Simulation summary

rhombohedral Pt6Al8Si (R-3, #148)
functional: PBEsol+SOC
average DOS within approximately ±0.4 eV of the Fermi level: 0.187 states/eV per atom

rhombohedral LiIrGe2O6 (R3, #146)
functional: r2SCAN meta-GGA
bulk modulus K: 184 GPa